w-GaN:B with B at 8.33% of cation sites, stress-free, Ga44B4N48 SQS supercell, one configuration, monodomain; DFT (r2SCAN) (remark: the same calculation in r2SCAN+rVV10 missed its lab check); piezoelectric strain constant d33: 1.7 pm/V; piezoelectric strain constant d31: -1.0 pm/V; piezoelectric strain constant d15: -2.2 pm/V; clamped-film piezoelectric coefficient d33,f along c: 1.25 pm/V
(Sr, Hf)-codoped w-AlN with Sr on 4.17% and Hf on 4.17% of cation sites, stress-free, Al44Sr2Hf2N48 SQS supercell, one configuration, monodomain; DFT (PBEsol) (remark: the same calculation in r2SCAN+rVV10 missed its lab check); piezoelectric strain constant d33: 8.3 pm/V; piezoelectric strain constant d31: -3.3 pm/V; piezoelectric strain constant d15: -3.8 pm/V; clamped-film piezoelectric coefficient d33,f along c: 5.84 pm/V
polar orthorhombic (Pca21) HfO2 with In on 12.5% of the cation sites and Nb on 12.5% of the cation sites, stress-free, one quasi-random Hf24In4Nb4O64 cell, single domain, axis 1 the long one and 3 along the polarization as counted from fluorite; DFT (r2SCAN) (remark: not checked against measurements); piezoelectric strain constant d33: -1.8 pm/V; piezoelectric strain constant d31: -8.7 pm/V; piezoelectric strain constant d32: -1.4 pm/V; piezoelectric strain constant d15: -5.8 pm/V; piezoelectric strain constant d24: 7.3 pm/V; clamped-film piezoelectric coefficient d33,f along c: -4.12 pm/V
(Zn, Hf)-codoped w-GaN with Zn on 16.7% and Hf on 16.7% of cation sites, stress-free, Ga32Zn8Hf8N48 SQS supercell, one configuration, monodomain; hybrid DFT (HSE06) (remark: the same calculation in r2SCAN+rVV10 missed its lab check); piezoelectric strain constant d33: 8.4 pm/V; piezoelectric strain constant d31: -3.3 pm/V; piezoelectric strain constant d15: -3.1 pm/V; clamped-film piezoelectric coefficient d33,f along c: 5.69 pm/V
polar orthorhombic (Pca2_1) ZrO2, Y on 12.5% of cation sites, Ti on 6.25% of cation sites, compensating O vacancies on 3.12% of O sites, unstressed, one Zr26Y4Ti2O62 special quasi-random structure, single-domain, long axis labelled 1, positive 3 along the polarization relative to the fluorite parent phase; DFT (r2SCAN) (remark: not checked against measurements; the polar phase is strongly distorted); piezoelectric strain constant d33: -0.6 pm/V; piezoelectric strain constant d31: -1.3 pm/V; piezoelectric strain constant d32: -1.0 pm/V; piezoelectric strain constant d15: -0.1 pm/V; piezoelectric strain constant d24: 12.2 pm/V; clamped-film piezoelectric coefficient d33,f along c: -1.33 pm/V
hexagonal wurtzite ZnO with 2.08% anion-site S doping, Zn48O47S periodic cell, no epitaxial constraint, relaxed lattice, free of domain walls; DFT (r2SCAN) (remark: the same calculation in r2SCAN+rVV10 missed its lab check); piezoelectric strain constant d33: 11.4 pm/V; piezoelectric strain constant d31: -5.7 pm/V; piezoelectric strain constant d15: -12.9 pm/V; clamped-film piezoelectric coefficient d33,f along c: 5.67 pm/V
Hf-doped wurtzite ZnO with Hf on 4.17% of cation sites and charge-compensating vacancies on 4.17% of cation sites, stress-free, Zn44Hf2O48 SQS supercell, one configuration, monodomain; DFT (PBEsol) (remark: the same calculation in r2SCAN+rVV10 missed its lab check; the gap is narrow, which makes responses unsure); piezoelectric strain constant d33: 14.0 pm/V; piezoelectric strain constant d31: -6.7 pm/V; piezoelectric strain constant d15: -13.8 pm/V; clamped-film piezoelectric coefficient d33,f along c: 5.94 pm/V
w-GaN:Lu with Lu at 33.3% of cation sites, stress-free, Ga32Lu16N48 SQS supercell, one configuration, monodomain; r²SCAN+rVV10 (remark: this method missed its lab check); piezoelectric strain constant d33: 14.1 pm/V; piezoelectric strain constant d31: -5.8 pm/V; piezoelectric strain constant d15: -4.1 pm/V; clamped-film piezoelectric coefficient d33,f along c: 7.81 pm/V